Calculated properties

Q: What does r2SCAN give for tetragonal BSi$_{2}$As (I-42d, no. 122)?
A: The E$_{form}$ is -0.09 eV per atom.

Q: What does MS-PBEl give for tetragonal IrCo$_{2}$GeSi$_{2}$ (P4mm, no. 99)?
A: The volume per atom is 11.8 Å³ per atom.

Task: estimate the r2SCAN result for TaV4CN4 (P3m1).
Answer: volume per atom 9.1 Å³ per atom

Q: What does LDA give for triclinic Sr$_{2}$Se$_{5}$S (P1, no. 1) (remark: doubtful: it includes the strain energy of another functional's geometry)?
A: The SrSe$_{3}$–SrS$_{3}$ mixing energy (Pc endmembers as reference) is 20.71 meV/atom.

Task: estimate the SevenNet-l3i5 (machine-learned potential) result for monoclinic LiAg$_{2}$Ga$_{3}$O$_{6}$ (C2/m, no. 12).
Answer: Debye temperature Θ$_{D}$ from the average sound velocity 366.6 K

Q: What does r²SCAN+rVV10 give for triclinic Mg$_{3}$Zn$_{3}$S$_{2}$Te$_{4}$ (P1, no. 1)?
A: The E$_{form}$ is -0.91 eV per atom.

Q: What does r²SCAN+D3(BJ) give for cubic calcium chloride (CaCl$_{2}$) (Fm-3m, no. 225) (remark: doubtful: it includes the strain energy of another functional's geometry)?
A: The E$_{form}$ is -2.76 eV per atom.
When CaCl2 (deformed rutile, Pnnm) is measured, the formation enthalpy is -796 kJ/mol (298 K).

Q: What does sX-LDA give for monoclinic CsK$_{4}$H$_{5}$ (C2/m, no. 12)?
A: The calculated smallest valence-to-conduction band gap at the same k-point is 3.286 eV.